DFT results

According to LDA, CdZn2Se2S [Cc] (remark: doubtful: it includes the strain energy of another functional's geometry) has an enthalpy of mixing ΔH_mix from the Cc end members CdZn₂Se₃ and CdZn₂S₃ of 1.607 meV/atom.